Computed values

Crystal	System	Method	Remark	Result
the reaction RuHCl3* → RuCl3* + H* on Ru(0001)	-	harmonic transition-state theory on RPBE//rev-vdW-DF2	-	log10 of the forward rate constant in s⁻¹ (200 °C) 9.4; log10 of the forward rate constant in s⁻¹ (300 °C) 10.3; log10 of the forward rate constant in s⁻¹ (400 °C) 10.8; log10 of the backward rate constant in s⁻¹ (300 °C, per site at unit coverages) 10.7
decomposition of adsorbed SiH2CH2CHCH2 to adsorbed CH2CHCH2 and adsorbed SiH2 on Co/Si-terminated CoSi(100)	-	harmonic transition-state theory on RPBE//rev-vdW-DF2	-	log10 of the forward rate constant in s⁻¹ (200 °C) 1.3; log10 of the forward rate constant in s⁻¹ (300 °C) 3.2; log10 of the forward rate constant in s⁻¹ (400 °C) 4.6; log10 of the backward rate constant in s⁻¹ (300 °C, per site at unit coverages) 5.7
the reaction Mo(CH2CHCHCH2)* + O* → Mo* + CH2CHCH(CH2)O* on Mo(110)	-	harmonic transition-state theory on RPBE//rev-vdW-DF2	the path may rise further; a much lower path may exist; only an estimate, as no saddle converged	log10 of the forward rate constant in s⁻¹ (200 °C, per site at unit coverages) -19.0; log10 of the forward rate constant in s⁻¹ (300 °C, per site at unit coverages) -13.4; log10 of the forward rate constant in s⁻¹ (400 °C, per site at unit coverages) -9.5; log10 of the backward rate constant in s⁻¹ (300 °C, per site at unit coverages) 4.0
reaction TiNCl* + H* → TiN* + HCl* on N/Ti-terminated TiN(100)	-	harmonic transition-state theory on rev-vdW-DF2	this method missed its lab check on barriers; freeing the products takes more than this barrier; a lower minimum lies just before the saddle; only an estimate, as no saddle converged; a reactant or product has no intact minimum	log10 of the forward rate constant in s⁻¹ (200 °C, per site at unit coverages) -8.0; log10 of the forward rate constant in s⁻¹ (300 °C, per site at unit coverages) -4.1; log10 of the forward rate constant in s⁻¹ (400 °C, per site at unit coverages) -1.4
CH2NH* → CH2* + NH* on Si-terminated tetragonal MoSi2(112)	-	harmonic transition-state theory on rev-vdW-DF2	this method missed its lab check on barriers; the surface itself rearranges	log10 of the forward rate constant in s⁻¹ (200 °C) -0.5; log10 of the forward rate constant in s⁻¹ (300 °C) 1.9; log10 of the forward rate constant in s⁻¹ (400 °C) 3.7; log10 of the backward rate constant in s⁻¹ (300 °C, per site at unit coverages) -3.9; log10 of the reaction probability per collision from the gas (300 °C) -0.8
O2* ⟶ 2 O* on Mo3Si(110) with Si termination	-	harmonic transition-state theory on r2SCAN+rVV10//rev-vdW-DF2	the same calculation in rev-vdW-DF2 missed its lab check on barriers; it probably has a faster way to split	log10 of the forward rate constant in s⁻¹ (200 °C) 12.6; log10 of the forward rate constant in s⁻¹ (300 °C) 12.8; log10 of the forward rate constant in s⁻¹ (400 °C) 12.8; log10 of the reaction probability per collision from the gas (300 °C) 0.0
fragmentation of surface-bound SiBr3CH3 into surface-bound SiBr3 and CH3 on the Si-terminated (021) plane of C49-type TiSi2 (a shortest, b longest)	-	harmonic transition-state theory on optB88-vdW//rev-vdW-DF2	the same calculation in rev-vdW-DF2 missed its lab check on barriers	log10 of the forward rate constant in s⁻¹ (200 °C) -4.4; log10 of the forward rate constant in s⁻¹ (300 °C) -1.3; log10 of the forward rate constant in s⁻¹ (400 °C) 0.9; log10 of the backward rate constant in s⁻¹ (300 °C, per site at unit coverages) -7.5; log10 of the reaction probability per collision from the gas (300 °C) -13.7
I elimination from cyclo[C(CH2CH3)(SiI)CHCHCHCH]* to give cyclo[C(CH2CH3)(Si)CHCHCHCH]* + I* on the Si-terminated (011) face of IrSi (b < a < c)	-	harmonic transition-state theory on RPBE//rev-vdW-DF2	the saddle has no imaginary mode on a rigid slab	log10 of the forward rate constant in s⁻¹ (200 °C) 13.0; log10 of the forward rate constant in s⁻¹ (300 °C) 13.1; log10 of the forward rate constant in s⁻¹ (400 °C) 13.1; log10 of the backward rate constant in s⁻¹ (300 °C, per site at unit coverages) 9.8
surface reaction Mo(NH3)Br2(ads) → Mo(HBr)(NH2)Br(ads) on Mo/N-terminated β-Mo2N(001)	-	harmonic transition-state theory on RPBE//rev-vdW-DF2	-	log10 of the forward rate constant in s⁻¹ (200 °C) -5.1; log10 of the forward rate constant in s⁻¹ (300 °C) -2.0; log10 of the forward rate constant in s⁻¹ (400 °C) 0.2; log10 of the backward rate constant in s⁻¹ (300 °C) 9.2
dissociation of SiHN(C(CH3)(NCH3))(CH3)* into SiN(C(CH3)(NCH3))(CH3)* and H* on Rh(111)	-	harmonic transition-state theory on optB88-vdW//rev-vdW-DF2	the same calculation in rev-vdW-DF2 missed its lab check on barriers; no saddle, as the path falls straight to the products	log10 of the forward rate constant in s⁻¹ (200 °C) 11.7; log10 of the forward rate constant in s⁻¹ (300 °C) 11.9; log10 of the forward rate constant in s⁻¹ (400 °C) 12.0; log10 of the backward rate constant in s⁻¹ (300 °C, per site at unit coverages) 10.0
the reaction CH2C(CH)CH2* → CH2C(C)CH2* + H* on Al-terminated θ-CuAl2(001)	-	harmonic transition-state theory on rev-vdW-DF2	this method missed its lab check on barriers; the surface itself rearranges	log10 of the forward rate constant in s⁻¹ (200 °C) -2.9; log10 of the forward rate constant in s⁻¹ (300 °C) 0.0; log10 of the forward rate constant in s⁻¹ (400 °C) 2.0; log10 of the backward rate constant in s⁻¹ (300 °C, per site at unit coverages) 2.8
CH3CH2CH3(a) → CH3CH2CH2(a) + H(a) on IrAl(110)-Al/Ir	-	harmonic transition-state theory on optB88-vdW//rev-vdW-DF2	the same calculation in rev-vdW-DF2 missed its lab check on barriers	log10 of the forward rate constant in s⁻¹ (200 °C) 4.5; log10 of the forward rate constant in s⁻¹ (300 °C) 5.9; log10 of the forward rate constant in s⁻¹ (400 °C) 6.8; log10 of the backward rate constant in s⁻¹ (300 °C, per site at unit coverages) 6.0; log10 of the reaction probability per collision from the gas (300 °C) -6.0
reaction Pt(CH2)(CH3)(cod)* → Pt(CH3)(cod)* + CH2* on Si-terminated PtSi(011) (axes b < a < c)	cod: 1,5-cyclooctadiene	harmonic transition-state theory on RPBE//rev-vdW-DF2	-	log10 of the forward rate constant in s⁻¹ (200 °C) 4.8; log10 of the forward rate constant in s⁻¹ (300 °C) 6.3; log10 of the forward rate constant in s⁻¹ (400 °C) 7.4; log10 of the backward rate constant in s⁻¹ (300 °C, per site at unit coverages) 6.2
decomposition of adsorbed Al(CH3)Cl to adsorbed AlCl and adsorbed CH3 on Al/Ni-terminated NiAl(110)	-	harmonic transition-state theory on optB88-vdW//rev-vdW-DF2	the same calculation in rev-vdW-DF2 missed its lab check on barriers	log10 of the forward rate constant in s⁻¹ (200 °C) 3.9; log10 of the forward rate constant in s⁻¹ (300 °C) 5.3; log10 of the forward rate constant in s⁻¹ (400 °C) 6.3; log10 of the backward rate constant in s⁻¹ (300 °C, per site at unit coverages) 11.9
SiH3(ads) → SiH2(ads) + H(ads) on NiSi(010) (Ni/Si termination, b < a < c)	-	harmonic transition-state theory on rev-vdW-DF2	this method missed its lab check on barriers; a pose with a barely broken bond is lower	log10 of the forward rate constant in s⁻¹ (200 °C) 8.7; log10 of the forward rate constant in s⁻¹ (300 °C) 9.4; log10 of the forward rate constant in s⁻¹ (400 °C) 9.8
the reaction Al(CH3CH(CH3)O)(CH3)2* → Al(CH3CH(CH3)O)(CH3)* + CH3* on Al-terminated γ-TiAl(110)	-	harmonic transition-state theory on rev-vdW-DF2	this method missed its lab check on barriers	log10 of the forward rate constant in s⁻¹ (200 °C) 12.5; log10 of the forward rate constant in s⁻¹ (300 °C) 12.5; log10 of the forward rate constant in s⁻¹ (400 °C) 12.6; log10 of the backward rate constant in s⁻¹ (300 °C, per site at unit coverages) 11.4; log10 of the reaction probability per collision from the gas (300 °C) 0.0
decomposition of surface-bound CH into carbon and H adatoms on W(110)	-	harmonic transition-state theory on optB88-vdW//rev-vdW-DF2	the same calculation in rev-vdW-DF2 missed its lab check on barriers	log10 of the forward rate constant in s⁻¹ (200 °C) 0.0; log10 of the forward rate constant in s⁻¹ (300 °C) 2.3; log10 of the forward rate constant in s⁻¹ (400 °C) 4.0; log10 of the backward rate constant in s⁻¹ (300 °C, per site at unit coverages) 3.4
CHNH2(a) → CHNH(a) + H(a) on Al3Sc(111)-Al/Sc	-	harmonic transition-state theory on optB88-vdW//rev-vdW-DF2	the same calculation in rev-vdW-DF2 missed its lab check on barriers	log10 of the forward rate constant in s⁻¹ (200 °C) 2.5; log10 of the forward rate constant in s⁻¹ (300 °C) 4.4; log10 of the forward rate constant in s⁻¹ (400 °C) 5.7; log10 of the backward rate constant in s⁻¹ (300 °C, per site at unit coverages) 0.8
SiH2N(CH3)2_ads → SiHN(CH3)2_ads + H_ads step on the Ru/Si-terminated surface of CsCl-type RuSi(110)	-	harmonic transition-state theory on rev-vdW-DF2	this method missed its lab check on barriers	log10 of the forward rate constant in s⁻¹ (200 °C) 9.1; log10 of the forward rate constant in s⁻¹ (300 °C) 10.0; log10 of the forward rate constant in s⁻¹ (400 °C) 10.5; log10 of the backward rate constant in s⁻¹ (300 °C, per site at unit coverages) 10.6
CCH2CH2CCCH2CHC* dissociation into CCH2CH2C* and CCH2CHC* on O-precovered Ir(211) (3.7 O/nm²)	simulation cell of 1.09 nm² in the surface plane	harmonic transition-state theory on optB88-vdW//rev-vdW-DF2	the same calculation in rev-vdW-DF2 missed its lab check on clean surfaces' barriers; the layer rearranges into a higher form than its reference, and a lower one may exist	log10 of the forward rate constant in s⁻¹ (200 °C) 2.6; log10 of the forward rate constant in s⁻¹ (300 °C) 4.4; log10 of the forward rate constant in s⁻¹ (400 °C) 5.6
the reaction CH3CN* → CH2CN* + H* on Al/Co-terminated CoAl(110)	-	harmonic transition-state theory on rev-vdW-DF2	this method missed its lab check on barriers	log10 of the forward rate constant in s⁻¹ (200 °C) -0.7; log10 of the forward rate constant in s⁻¹ (300 °C) 1.7; log10 of the forward rate constant in s⁻¹ (400 °C) 3.4; log10 of the backward rate constant in s⁻¹ (300 °C, per site at unit coverages) 3.8; log10 of the reaction probability per collision from the gas (300 °C) 0.0
the reaction CH2C(CH)CH2* → CH2CCH2* + CH* on Al/Rh-terminated RhAl(110)	-	harmonic transition-state theory on RPBE//rev-vdW-DF2	the saddle has no imaginary mode on a rigid slab	log10 of the forward rate constant in s⁻¹ (200 °C) 5.5; log10 of the forward rate constant in s⁻¹ (300 °C) 6.9; log10 of the forward rate constant in s⁻¹ (400 °C) 7.9; log10 of the backward rate constant in s⁻¹ (300 °C, per site at unit coverages) 9.9
SiHF2* → SiF2* + H* on the Si-terminated tetragonal WSi2(112) surface	-	harmonic transition-state theory on r2SCAN+rVV10//rev-vdW-DF2	the same calculation in rev-vdW-DF2 missed its lab check on barriers	log10 of the forward rate constant in s⁻¹ (200 °C) 5.2; log10 of the forward rate constant in s⁻¹ (300 °C) 6.4; log10 of the forward rate constant in s⁻¹ (400 °C) 7.2; log10 of the backward rate constant in s⁻¹ (300 °C, per site at unit coverages) 3.3
reaction Ta(N(CH3)2)5* + H* → Ta(N(CH3)2)4* + HN(CH3)2* on Al-terminated Al3Ta(110)	-	harmonic transition-state theory on RPBE//rev-vdW-DF2	the saddle is only one stage's, and another may be higher; a lower minimum lies just before the saddle; DFT didn't follow the whole path	log10 of the forward rate constant in s⁻¹ (200 °C, per site at unit coverages) 1.7; log10 of the forward rate constant in s⁻¹ (300 °C, per site at unit coverages) 3.6; log10 of the forward rate constant in s⁻¹ (400 °C, per site at unit coverages) 4.9